Calculated properties

According to ωB97X-D3(BJ), gaseous PCl2(OtBu) (name: (tert-butoxy)dichlorophosphine) has a central atom–ligand distance d(P–Cl) of 2.081 Å, a P–O interatomic distance of 1.576 Å, a θ_Cl-P-Cl of 98 ° and a Cl–P–O interatomic angle of 104 °.